With r²SCAN, we obtain for YAuIn2 in I4/mmm a mean Bader atomic volume of yttrium of 16.0 Å3, a mean Bader atomic volume of gold of 25.0 Å3 and a mean Bader atomic volume of indium of 25.5 Å3.
Calculations on C₁₄Cl₁₀ in P-1 with r2SCAN+rVV10 yield a mean Bader atomic volume of carbon of 9.1 Å3 and a mean Bader atomic volume of chlorine of 27.0 Å3.
With r²SCAN, we obtain for F₉Pa₂ in I-43m a mean Bader atomic volume of protactinium of 14.6 Å3 and a mean Bader atomic volume of fluorine of 13.4 Å3.
Calculations on Lu6Ni2Sn in Immm with r²SCAN yield a mean Bader atomic volume of lutetium of 20.2 Å3, a mean Bader atomic volume of nickel of 24.5 Å3 and a mean Bader atomic volume of tin of 39.5 Å3.
With r²SCAN, we obtain for Ba2MgIn in Fm-3m a mean Bader atomic volume of barium of 33.5 Å3, a mean Bader atomic volume of magnesium of 39.1 Å3 and a mean Bader atomic volume of indium of 52.7 Å3.
Calculations on RhSr in P6₃/mmc with r²SCAN yield a mean Bader atomic volume of strontium of 21.4 Å3 and a mean Bader atomic volume of rhodium of 33.3 Å3.
Calculations on CrRh₉VW in R3m with r²SCAN yield a mean Bader atomic volume of vanadium of 9.2 Å3, a mean Bader atomic volume of tungsten of 12.9 Å3, a mean Bader atomic volume of chromium of 9.7 Å3 and a mean Bader atomic volume of rhodium of 14.7 Å3.
With r²SCAN, we obtain for MoPtRhRu in Pmmm a mean Bader atomic volume of molybdenum of 12.5 Å3, a mean Bader atomic volume of ruthenium of 14.2 Å3, a mean Bader atomic volume of rhodium of 14.2 Å3 and a mean Bader atomic volume of platinum of 16.6 Å3.
With r²SCAN, we obtain for AuB₂Rh₅Sc₂ in P4/mbm a mean Bader atomic volume of scandium of 10.1 Å3, a mean Bader atomic volume of rhodium of 16.7 Å3, a mean Bader atomic volume of gold of 18.2 Å3 and a mean Bader atomic volume of boron of 7.5 Å3.
With r²SCAN, we obtain for CaGa₃Sr₂Zn₄ in P-4m2 a mean Bader atomic volume of strontium of 20.3 Å3, a mean Bader atomic volume of calcium of 14.9 Å3, a mean Bader atomic volume of zinc of 23.0 Å3 and a mean Bader atomic volume of gallium of 25.9 Å3.
Calculations on Cu2Ta4O11 in C2/c with r²SCAN yield a mean Bader atomic volume of copper of 16.2 Å3, a mean Bader atomic volume of tantalum of 8.9 Å3 and a mean Bader atomic volume of oxygen of 12.8 Å3.
Calculations on Ac₃O₈Rb₄Y in R-3m with r²SCAN yield a mean Bader atomic volume of rubidium of 25.7 Å3, a mean Bader atomic volume of yttrium of 13.7 Å3, a mean Bader atomic volume of actinium of 22.5 Å3 and a mean Bader atomic volume of oxygen of 17.6 Å3.
With r²SCAN, we obtain for Sn₄Zn in I4/mmm a mean Bader atomic volume of zinc of 16.8 Å3 and a mean Bader atomic volume of tin of 28.9 Å3.
Calculations on AuBi₄Pd₁₅ in P4/mmm with r²SCAN yield a mean Bader atomic volume of palladium of 16.4 Å3, a mean Bader atomic volume of gold of 17.9 Å3 and a mean Bader atomic volume of bismuth of 18.6 Å3.
With r²SCAN, we obtain for Ni₃TaTi in C2/m a mean Bader atomic volume of titanium of 9.4 Å3, a mean Bader atomic volume of tantalum of 14.1 Å3 and a mean Bader atomic volume of nickel of 14.0 Å3.
Calculations on CrNiO₆Te in P-31c with r2SCAN+U yield a mean Bader atomic volume of nickel of 9.3 Å3, a mean Bader atomic volume of chromium of 6.7 Å3, a mean Bader atomic volume of tellurium of 8.5 Å3 and a mean Bader atomic volume of oxygen of 11.8 Å3.